DFT results

We ran SCAN on LiY3S3TeSe [No. 174] and found that its formation energy referenced to the P-62m phases of LiY3S3Se2 and LiY3S3Te2 is -3.681 meV per atom.